First-principles data

Within hybrid DFT (HSE06), an nitrogen vacancy with O added, close to the interface between SiO2 and Si3N4 (0.7 Å into the amorphous Si3N4 from interface 1) (remark: one site in one model; shallow levels aren't counted) is found to have a most stable defect charge state with the Fermi energy at the amorphous Si3N4 valence-band edge of 1 e and a q(EF = E_CBM), a-Si3N4 of -1 e.